Calculated properties

We ran VASP (PBE) on Ag on Ag(100) at −2% strain, at 210 K and 0.1 ML/s and found that its step-edge descent barrier is 0.560 eV, its log₁₀(N_isl/cm⁻²) is 13.13, its proportion of seed left uncovered after 1 monolayers is 29.0 % and its fraction of atoms incorporated into the seed layer by exchange is 0.0 %.
When Al/Al(100) (T = 230 K, F = 100 ML/s) is calculated with DFT (PBE), the step-edge descent barrier is 0.416 eV.